Simulation summary

Crystal	Case	Method	Remark	Initial-state contribution to the O 1s binding energy shift from the average over O atoms in the defect-free film [eV]	Initial-state ΔBE(O 1s) vs. the same atom without the defect [eV]
low-density amorphous InGaZnO4 (5.24 g/cm³)	O atom (bonded to 1 In and 2 Ga; to 1 In, 2 Ga and 1 Zn without the defect; 3.29 Å from the defect) at an O vacancy holding one H (charge +1; as H on metal; the missing O was bonded to 1 In, 1 Ga and 1 Zn; nearest metals In at 2.1 Å, Zn at 2.4 Å, Ga at 3.3 Å, In at 3.5 Å and Zn at 3.7 Å)	r2SCAN meta-GGA	not checked against measurements; a learned potential made the glass; includes a lasting rearrangement of the glass; without the cell's charged background, about 0.2 eV higher per unit of positive charge; with the core hole its sign may differ	-0.11	-0.14